Calculated properties

[DD-PBE0 on HSE06 geometries] diamond (C), pair made of Mg at a substitutional site and B at a substitutional site (Mg_{C}–B_{C}), charge 0, spin 1/2, about Cs symmetry, nucleus: C with 4 C at 1.50 to 1.56 Å, 1.5 Å from the atom with the most spin, mean of 2 alike: isotropic HFCC for ¹³C = -13.3 MHz, dipolar ¹³C hyperfine coupling constant T (A∥ = a_iso + 2T) = 2.33 MHz, Voronoi atomic spin population ρ = 0.008 electrons
[PBEsol on HSE06 geometries] 4H-SiC, Ag interstitial (Agᵢ), 4H polytype, charge 0, spin 1/2, about Cs symmetry, nucleus: C with 3 Si at 1.77 to 1.85 Å and 1 Ag at 2.00 Å, 3.34 Å from the atom with the most spin (remark: this charge is never the stable one): isotropic HFCC for ¹³C = 5.33 MHz, dipolar ¹³C hyperfine coupling constant T (A∥ = a_iso + 2T) = 6.79 MHz, Voronoi atomic spin population ρ = 0.066 electrons